Simulation summary

* Rh2CoSe6 [C2/m], (110) surface, 10.7 Å film: HSE work function 5.38 eV
* Sr2Ca2Zn3 [R-3m], (0001) surface, 8.8 Å film: GGA-PBEsol surface energy 0.31 J/m²
* Ag3AsSe4 [P-43m, No. 215]: GGA-PBEsol density of states within about 0.4 eV of the Fermi level 0.484 states/eV per atom
* AgBi2O6Pt [R3, No. 146], N_i⁰ center, 30-atom cell, μ_i = μ_i(pure element): MACE-MPA-0 (machine-learned potential) formation energy 2.06 eV
* Al5As5GaP [Pmm2, No. 25], V_As⁰ center (site 4 of 5), 24-atom cell, μ_i = μ_i(pure element): r²SCAN formation energy 4.31 eV
* perovskite GdO3Sc: HISS largest spin moment on one atom 6.927 μB
* AlIn8, (100) slab, ≈10 Å thick, In → Cd substitution at the outermost In sites: WC density of states within about 0.2 eV of the Fermi level 0.382 states/eV per atom
* Ge3Si4Sn [Amm2, No. 38], V_Si⁰ center (next to 4 Si), 32-atom cell, μ_i = μ_i(pure element): optB86b-vdW (remark: doubtful: it includes the strain energy of another functional's geometry) formation energy 0.63 eV
* Bi2Li3Nd [P-3m1, No. 164]: TASK net magnetic moment 0.54 μB per atom
* Mg2Cd2ZnS5 [Cm], (010) surface, 4.0 Å film: HSE surface energy 0.40 J/m²
* In2Ga2Al3N7 [Cm], Mg substituting for Al (site 3 of 3), 1 in 6: DD-r2SCANH (remark: doubtful) net spin moment of the cell 1 μB
* CW2, (11-20) slab, ≈10 Å thick, W → V substitution at the outermost W sites: GGA-PBEsol mean distance to the nearest neighbour 2.058 Å, height between the outermost atoms 8.793 Å, distance from a replaced site to the nearest atom of the rest of the film 1.982 Å
* PSU [P4/nmm, No. 129], V_U⁰ center, 24-site supercell: GGA-PBEsol density of states within about 0.4 eV of the Fermi level 1.442 states/eV per atom, spin polarisation near the Fermi level 58.31 %, net spin moment of the cell 11.51 μB, largest spin moment on one atom 1.569 μB
* Co2Ni8Zn(100) surface [C2/m, No. 12], 6.1-Å-thick slab: PBEsol+DMFT largest lasting moment of a d shell in the paramagnet 1.714 μB, largest instantaneous moment of a d shell 1.904 μB, mass enhancement of the quasiparticles 4.020
* GaInO4Zn [R3m, No. 160], As_Ga center, site fraction 1/4: r²SCAN lattice constant a 3.350 Å, lattice constant c 25.96 Å, mean distance from the doped site to its 5 nearest neighbours 2.045 Å, change in volume per atom 2.496 %
* In3Mg12Rh [P4/mmm, No. 123], Tl_In center (site 2 of 2), site fraction 1/6: GGA-PBEsol substitution energy 0.08 eV
* Pt2YZn [P4/mmm, No. 123], Pt_Zn⁰ center, 32-site supercell: HISS density of states within about 0.4 eV of the Fermi level 0.185 states/eV per atom
* tsumgallite (GaHO2), (010) surface plane, 5.9-Å-thick slab: r²SCAN electron affinity 4.03 eV
* InMg5(10-10) surface [R32, No. 155], 7.9-Å-thick slab: WC density of states within about 0.2 eV of the Fermi level 0.452 states/eV per atom
* Na2BiSbO4 [C2], N substituting for O (3-fold site), 1 in 16: GGA-PBEsol (remark: doubtful) calculated widest gap near the Fermi level 0.677 eV
* OSSb2Te [C2/m, No. 12]: rev-vdW-DF2 shear modulus (Hill average) 16.19 GPa, Young's modulus (Hill average) 40.47 GPa, highest zone-centre vibration of the computed cell 549.3 cm⁻¹, Poisson's ratio (Hill average) 0.250, hole mass (harmonic mean over directions) 0.296 m_e
* NiTeS2 [R-3m]: HSE density of states within about 0.2 eV of the Fermi level 0.611 states/eV per atom, mean Fermi velocity 5.924 10⁵ m/s
* In6Mg6Sr [C2/m, No. 12], V_Mg⁰ center (site 2 of 2), 26-atom cell, μ_i = μ_i(pure element): HSE (remark: doubtful: it includes the strain energy of another functional's geometry) formation energy 0.68 eV
* Ir6MnTi5 [Immm, No. 71]: r2SCAN+rVV10 density of states within about 0.4 eV of the Fermi level 0.582 states/eV per atom, spin polarisation near the Fermi level -15.03 %, largest spin moment on one atom 3.825 μB
* CaCuPdZn(11-20) surface [R3m, No. 160], 4.3-Å-thick slab: HSE (remark: doubtful: it includes the strain energy of another functional's geometry) surface energy 0.95 J/m²
* CFeHfRu2 [P4/mmm, No. 123], V_Ru⁰ center, 30-site supercell: HSE density of states within about 0.4 eV of the Fermi level 0.305 states/eV per atom, spin polarisation near the Fermi level -29.23 %, net spin moment of the cell 12.75 μB, largest spin moment on one atom 2.414 μB
* Ge9Si7 [Cm, No. 8], V_Si⁰ center (site 1 of 7), 48-atom host supercell, Si-rich regime: LDA (remark: doubtful: it includes the strain energy of another functional's geometry) formation energy 2.87 eV
* AlGaN5Sc3(010) surface [Imm2, No. 44], 4.4-Å-thick slab: r2SCAN+D3(BJ)-ATM ionization potential 4.03 eV
* WO3 [P63/mcm], P substituting for O (next to 1 W), 1 in 18: rSCAN net spin moment of the cell 1 μB, largest spin moment on one atom 0.338 μB
* Al4Co2CuNi [Amm2, No. 38], V_Cu⁰ center, 32-site supercell: LDA density of states within about 0.4 eV of the Fermi level 0.499 states/eV per atom
* AuSn2Zr6 [P31m, No. 157], Sn_i⁰ center, 27-atom cell, μ_i = μ_i(pure element): GGA-PBEsol formation energy 2.00 eV
* LaN3Zn3 [P63/mmc, No. 194], Al_Zn center (4-fold site), site fraction 1/18: GGA-PBEsol (remark: doubtful) net spin moment of the cell 0.250 μB, largest spin moment on one atom 0.032 μB